{"formula": "AlAcLi2Te3S", "sg": "Cm, no. 8", "xc": "r2SCAN meta-GGA", "mean distance from Te to its 3 nearest neighbours [Å]": 2.753}